First-principles data

## Zn2SnAs3 (Cc)
DFT-r2SCAN results
formation energy: -0.19 eV per atom

## RbMgCrCl6 (P312), spins alternating (10-11) planes
DFT-r2SCAN results
magnetic moment per atom: 0.00 μ_B/atom